Calculated properties

r²SCAN+rVV10 on rescaled rev-vdW-DF2 geometries gives Hf substituting for one Sc atom at a depth of 2.6 Å in Sc-terminated ScSi(010) (axes c < a < b) (remark: the same calculation in rev-vdW-DF2 missed its lab check on pure metals) a substitutional formation energy E$_{form}$ (Hf supplied by solid hafnium, Sc removed to solid scandium) of 0.19 eV. r²SCAN+rVV10 on rescaled rev-vdW-DF2 geometries predicts that sulfur replacing one tantalum atom 0.9 Å below the nitrogen-terminated (10-11) face of ε-phase TaN (S relaxes off the site) (remark: the same calculation in rev-vdW-DF2 missed its lab check on pure metals; metastable, as the impurity lies over 1 eV lower away from the site) has a S_Ta defect formation energy with chemical potentials from gas-phase H$_{2}$S minus H$_{2}$ for S and the elemental solid for Ta of 2.38 eV and a solute segregation energy (zero at the corresponding site 3.3 Å deep, negative where this site is more stable) of -3.18 eV. RPBE on r²SCAN geometries gives Hf-for-Zr substitution in amorphous ZrB$_{2}$ (mean over sites) (remark: not checked against measurements; a learned potential made the glass) an E$_{f}$ of the substitutional defect relative to bulk Hf and bulk Zr of 0.11 eV. rev-vdW-DF2 gives one H solute atom at a substitutional site 3.4 Å under the FM Ni(100) surface (H sits at the side of the vacancy, whose formation is included) (remark: this method missed its lab check on pure metals) a defect formation energy of substitutional H at Ni site, referenced to gaseous ½ H$_{2}$ and ferromagnetic elemental Ni of 1.38 eV and a solute segregation energy (zero at the corresponding site 5.2 Å deep, negative where this site is more stable) of 0.03 eV. PBEsol on r²SCAN geometries predicts that K-for-Ta substitution in amorphous Ta$_{50}$Si$_{20}$N$_{30}$ (mean over sites) (remark: not checked against measurements; a learned potential made the glass) has an E$_{f}$ of the substitutional defect relative to bulk K and bulk Ta of 3.80 eV. r2SCAN predicts that Ga-for-Ni substitution in amorphous Ni$_{55}$W$_{45}$ (mean over sites) (remark: not checked against measurements; a learned potential made the glass) has an E$_{f}$ of the substitutional defect relative to bulk Ga and bulk Ni of -0.35 eV. r²SCAN+rVV10 on rescaled rev-vdW-DF2 geometries gives Ir substituting for one Si atom at a depth of 1.4 Å in Si-terminated NiSi$_{2}$(111) (remark: the same calculation in rev-vdW-DF2 missed its lab check on pure metals) a substitutional formation energy E$_{form}$ (Ir supplied by solid iridium, Si removed to solid silicon) of 0.36 eV and a solute segregation energy (zero at the corresponding site 4.6 Å deep, negative where this site is more stable) of 0.29 eV. r²SCAN+rVV10 on rescaled rev-vdW-DF2 geometries predicts that I substituting for one Al atom at a depth of 2.1 Å in Al/Ru-terminated RuAl(110) (remark: the same calculation in rev-vdW-DF2 missed its lab check on pure metals; the slab may have a lower magnetic state) has a ΔE for host + HI(g) → host with I replacing one Al + ½ H$_{2}$(g) + Al(s) of 3.36 eV and a solute segregation energy (zero at the corresponding site 4.2 Å deep, negative where this site is more stable) of 0.08 eV. BEEF-vdW on rescaled rev-vdW-DF2 geometries gives Zr in place of one Si atom in the top plane of the Si-terminated MnP-type RhSi(011) surface (axes b < a < c) (remark: the same calculation in rev-vdW-DF2 missed its lab check on pure metals) a substitutional formation energy E$_{form}$ (Zr supplied by solid zirconium, Si removed to solid silicon) of 0.36 eV. rev-vdW-DF2 predicts that one Zr solute atom at a substitutional site 4.0 Å under the FM Co(0001) surface (remark: this method missed its lab check on pure metals) has a Zr_Co defect formation energy (μ_Zr from solid Zr, μ_Co from ferromagnetic bulk Co) of 0.29 eV. rev-vdW-DF2 predicts that Nb in place of one Cu atom 4.1 Å below the Cu(111) surface (remark: this method missed its lab check on pure metals) has a substitutional formation energy E$_{form}$ (Nb supplied by solid niobium, Cu removed to solid copper) of 1.23 eV. RPBE on rescaled rev-vdW-DF2 geometries gives Hf in place of one Si atom in the top plane of the Si-terminated ZrSi2(021) surface (axes c < a < b) (remark: the same calculation in rev-vdW-DF2 missed its lab check on pure metals) a substitutional formation energy E$_{form}$ (Hf supplied by solid hafnium, Si removed to solid silicon) of 1.85 eV and a solute segregation energy (zero at the corresponding site 5.6 Å deep, negative where this site is more stable) of 0.27 eV. rev-vdW-DF2 gives Pt substituting for one Mo atom at a depth of 1.7 Å in Si-terminated hexagonal MoSi$_{2}$(10-11) (remark: this method missed its lab check on pure metals) a substitutional formation energy E$_{form}$ (Pt supplied by solid platinum, Mo removed to solid molybdenum) of 0.34 eV and a solute segregation energy (zero at the corresponding site 4.6 Å deep, negative where this site is more stable) of -0.87 eV. RPBE on r²SCAN geometries gives Pd on Ta's site in amorphous TaB2 (mean over sites) (remark: not checked against measurements; a learned potential made the glass) an E$_{f}$ of the substitutional defect relative to bulk Pd and bulk Ta of 1.63 eV. r²SCAN+rVV10 on rescaled rev-vdW-DF2 geometries gives S substituting for one Ni atom at a depth of 1.6 Å in Ni/Si-terminated NiSi(010) (axes b < a < c) (remark: the same calculation in rev-vdW-DF2 missed its lab check on pure metals; metastable, as the impurity lies over 1 eV lower away from the site) a substitution energy E$_{sub}$ with μ_S = E(H$_{2}$S) − E(H$_{2}$) in the gas phase and μ_Ni from FM bulk Ni of 2.80 eV and a solute segregation energy (zero at the corresponding site 5.0 Å deep, negative where this site is more stable) of -0.75 eV. RPBE on r²SCAN geometries gives Sb-for-Ti substitution in amorphous Ti$_{35}$Al$_{15}$N$_{50}$ (mean over sites) (remark: not checked against measurements; a learned potential made the glass) an E$_{f}$ of the substitutional defect relative to bulk Sb and bulk Ti of 4.27 eV. PBEsol on r²SCAN geometries predicts that Au-for-Nb substitution in amorphous NbN (mean over sites) (remark: not checked against measurements; a learned potential made the glass) has an E$_{f}$ of the substitutional defect relative to bulk Au and bulk Nb of 3.41 eV. BEEF-vdW on rescaled rev-vdW-DF2 geometries predicts that Ir in place of one Mo atom 1.5 Å below the Si-terminated Mo3Si(110) surface (remark: the same calculation in rev-vdW-DF2 missed its lab check on pure metals) has a substitutional formation energy E$_{form}$ (Ir supplied by solid iridium, Mo removed to solid molybdenum) of 0.38 eV and a solute segregation energy (zero at the corresponding site 4.1 Å deep, negative where this site is more stable) of -0.33 eV. RPBE on rescaled rev-vdW-DF2 geometries predicts that tungsten replacing one silicon atom 2.8 Å beneath the C54-phase TiSi$_{2}$(131) surface terminated by silicon and titanium (axes a < b < c) (remark: the same calculation in rev-vdW-DF2 missed its lab check on pure metals) has a substitutional formation energy E$_{form}$ (W supplied by solid tungsten, Si removed to solid silicon) of 1.52 eV and a solute segregation energy (zero at the corresponding site 4.6 Å deep, negative where this site is more stable) of -0.44 eV. BEEF-vdW on rescaled rev-vdW-DF2 geometries predicts that one Pd atom in Rh(111) (substitutional site, top surface layer) (remark: the same calculation in rev-vdW-DF2 missed its lab check on pure metals) has a substitutional formation energy E$_{form}$ (Pd supplied by solid palladium, Rh removed to solid rhodium) of -0.16 eV and a solute segregation energy (zero at the corresponding site 4.3 Å deep, negative where this site is more stable) of -0.49 eV. r²SCAN+rVV10 on rescaled rev-vdW-DF2 geometries predicts that In substituting for one Al atom at a depth of 2.9 Å in Al-terminated NiAl(100) (remark: the same calculation in rev-vdW-DF2 missed its lab check on pure metals; the clean slab may be magnetic) has a ΔE for host + InH$_{3}$(g) → host with In in place of one Al + 3/2 H$_{2}$(g) + Al(s) of -0.58 eV. RPBE on r²SCAN geometries gives P-for-Ru substitution in amorphous Ru$_{37}$Ta$_{37}$N$_{26}$ (mean over sites) (remark: not checked against measurements; a learned potential made the glass; only 2 sites gave a value) an E$_{f}$ of the substitutional defect relative to bulk P and bulk Ru of -0.77 eV. BEEF-vdW on rescaled rev-vdW-DF2 geometries gives a single Nb-for-Si substitution in the terminating Si plane of NbSi$_{2}$(10-12) (remark: the same calculation in rev-vdW-DF2 missed its lab check on pure metals) a substitutional formation energy E$_{form}$ (Nb supplied by solid niobium, Si removed to solid silicon) of 1.75 eV and a solute segregation energy (zero at the corresponding site 4.1 Å deep, negative where this site is more stable) of -0.10 eV. r²SCAN+rVV10 on rescaled rev-vdW-DF2 geometries gives Sn-substituted TiSi(210) (one Si replaced in the terminating Si/Ti plane) (axes b < c < a) (remark: the same calculation in rev-vdW-DF2 missed its lab check on pure metals; run without spin, though it may be magnetic) an impurity formation energy E$_{form}$ for Sn in place of Si, relative to the elemental solids α-Sn and Si of 0.22 eV and a solute segregation energy (zero at the corresponding site 5.0 Å deep, negative where this site is more stable) of -1.77 eV. BEEF-vdW on rescaled rev-vdW-DF2 geometries gives one Nb atom in Ti(0001) (substitutional site, top surface layer) (remark: the same calculation in rev-vdW-DF2 missed its lab check on pure metals; magnetic, but relaxed without spin) a substitutional formation energy E$_{form}$ (Nb supplied by solid niobium, Ti removed to solid titanium) of 0.34 eV. PBEsol on r²SCAN geometries predicts that La-for-Zr substitution in amorphous Ni$_{50}$Zr$_{50}$ (mean over sites) (remark: not checked against measurements; a learned potential made the glass; only 2 sites gave a value) has an E$_{f}$ of the substitutional defect relative to bulk La and bulk Zr of 0.82 eV. r2SCAN gives Mg on Nb's site in amorphous Ni60Nb40 (mean over sites) (remark: not checked against measurements; a learned potential made the glass; only 2 sites gave a value) an E$_{f}$ of the substitutional defect relative to bulk Mg and bulk Nb of 0.40 eV. PBEsol on r²SCAN geometries gives B on Nb's site in amorphous NbN (mean over sites) (remark: not checked against measurements; a learned potential made the glass) an E$_{f}$ of the substitutional defect relative to bulk B and bulk Nb of 2.55 eV. RPBE on rescaled rev-vdW-DF2 geometries predicts that Ga substituting for one Co atom at a depth of 3.8 Å in Co/Si-terminated CoSi$_{2}$(110) (remark: the same calculation in rev-vdW-DF2 missed its lab check on pure metals) has an energy to replace one cobalt atom with gallium, referred to gaseous GaH$_{3}$ less 3/2 H$_{2}$ and to ferromagnetic solid cobalt of 1.16 eV. rev-vdW-DF2 predicts that a substitutional H atom in the topmost atomic layer of the stepped Ir(211) surface (H sits at the side of the vacancy, whose formation is included) (remark: this method missed its lab check on pure metals) has an E$_{f}$(H_Ir) with μ_H = ½ E(H$_{2}$, g) and μ_Ir from bulk Ir of -0.25 eV and a solute segregation energy (zero at the corresponding site 4.6 Å deep, negative where this site is more stable) of -2.29 eV. rev-vdW-DF2 predicts that Ru(10-10) with one Ru atom 4.6 Å below the surface replaced by Ir (remark: this method missed its lab check on pure metals) has a substitutional formation energy E$_{form}$ (Ir supplied by solid iridium, Ru removed to solid ruthenium) of -0.24 eV. RPBE on r²SCAN geometries predicts that Pd on Ta's site in amorphous Ta40W35Si25 (mean over sites) (remark: not checked against measurements; a learned potential made the glass; only 2 sites gave a value) has an E$_{f}$ of the substitutional defect relative to bulk Pd and bulk Ta of 0.18 eV.